Computed values

The reaction ZnCl* + F* + HCl(g) → ZnCl2* + HF(g) at a top Zn atom (originally bonded to 5 F) on ZnF2(110) (1.65 nm² cell) was studied in HSE06-D3(BJ)//r2SCAN+rVV10 (remark: not checked against measurements; a state may be metastable), where its reaction energy of the ligand's uptake equals -0.38 eV.
Within r2SCAN+rVV10, the reaction Al(py)* + pyridine(g) → Al(py)2* (py = pyridine) at a top Al atom (originally bonded to 5 F) on fivefold-coordinated site on the α-AlF₃ (01-12) surface (in-plane supercell area: 1.92 nm2) (remark: not checked against measurements; a state may be metastable) is found to have a reaction energy of the ligand's uptake of 0.77 eV.